According to PBE, RuNiGe₂ (#4) ((010) in-plane biaxial strain of -3%) has an energy relative to the unstrained cell of 17.52 meV/atom and a mean in-plane stress, positive in tension of -6.730 GPa.
According to PBEsol, SrScSn2Si2 (Amm2) has a lattice constant a of 6.374 Å, a lattice constant b of 4.208 Å, a lattice constant c of 10.18 Å, a density of 5.182 g/cm³, a mean distance to the nearest neighbour of 2.877 Å and a shortest distance from Sn to its first shell of neighbours of 2.845 Å.
According to PBE, PbZn₆S₇ (#160) has a density of 4.464 g/cm³, a mean distance to the nearest neighbour of 2.391 Å, a lattice constant a of 3.888 Å, a lattice constant c of 70.23 Å and a mean distance from the Zn site to its 4 nearest neighbours of 2.370 Å.
According to HSE06+D3(BJ), RbAgCl₂ (#164) has a computed smallest direct gap of 4.184 eV.